First-principles data

When a (10-10)-oriented surface of NiCoS₂ in P-3m1 (film thickness 11.6 Å) is calculated with PBEsol, the electronic density of states near the Fermi level (within about 0.2 eV) is 0.856 states/eV per atom.

When a (0001)-cut slab of VSi₂ (≈8 Å thick, V → W substitution at the outermost V sites) is calculated with r2SCAN, the electronic density of states near the Fermi level (within about 0.2 eV) is 0.492 states/eV per atom.